Computed values

crystal & symmetry & system & method & remark & result & lab value \\
\hline
wurtzite zinc monosulfide & No. 186 & +1.5% biaxial strain in the (10-10) plane & SCAN & - & calculated smallest direct gap 2.579 eV & unstrained ZnS (2H, P63mc): band gap 3.91 eV (2 K, gap at Gamma) \\
Rh2O3(II)-type diindium trioxide & - & +0.5% biaxial strain in the (001) plane & DFT-LDA & - & average electron effective mass 0.13 m_e & unstrained In2O3 (Ia-3): electron mass 0.3 m_e (density-of-states) \\
Sn4GeS3Te2 & No. 160 & -1% biaxial strain in the (0001) plane & DFT (PBE) & - & energy relative to the unstrained structure 1.196 meV atom⁻¹; mean in-plane stress σ∥ (positive = tensile) -0.653 GPa & - \\
B2 PdMn & - & +1.5% biaxial strain in the (110) plane & DFT-LDA & - & magnetic moment per atom 0.00 μ_B/atom & - \\
TiSnS3Se & No. 156 & - & r²SCAN+rVV10 & - & formation enthalpy -1.01 eV/atom & - \\
Pb2Ge3C5 & No. 5 & - & MACE-MPA-0 (machine-learned potential) & - & arithmetic mean of the Voigt and Reuss shear moduli 72.52 GPa; VRH Young's modulus 192.0 GPa & - \\
aurous bromide & No. 186 & - & PBE+D3(BJ) & - & unit-cell parameter a 3.950 Å; unit-cell parameter c 8.165 Å & - \\
Al2AsSb & R3m & - & LAK & - & volume per atom 27.1 Å3/atom & - \\
TaHfSe4 & No. 187 & on the lattice of TaMoSe4 & vdW-DF-cx & - & density of states N(E) averaged over approximately EF ± 0.2 eV 0.542 states/eV per atom & - \\
HfSiC2 & No. 156 & -2% uniaxial strain along [0001] & HSE06@PBE & - & calculated smallest direct gap 2.350 eV & - \\
MgZn4O5 & R-3m & +2.25% shear strain between [0001] and [11-20] & PBE+D3(BJ) & - & hole eff. mass (directional harmonic avg.) 1.147 m_e & - \\
FeCo2Sn3 & No. 65 & - & MACE-MPA-0 (machine-learned potential) & without LO-TO splitting & highest Γ-point phonon frequency 233 cm^-1 & - \\
ScYAl2O6 & No. 146 & - & SevenNet-0 (machine-learned potential) & without LO-TO splitting & highest Γ-point phonon frequency 720 cm^-1 & - \\
TiNiSi & F-43m & +1.6% uniaxial strain along [111] & GW (G0W0@PBE) & - & calculated VBM–CBM gap 1.04 eV & - \\
WMoO2S2 & No. 187 & - & DFT-LDA & - & density of states N(E) averaged over approximately EF ± 0.2 eV 0.120 states/eV per atom & - \\
MoWS2Se2 & P-6m2 & - & PBE+D3(BJ) & - & hole eff. mass (directional harmonic avg.) 0.753 m_e & - \\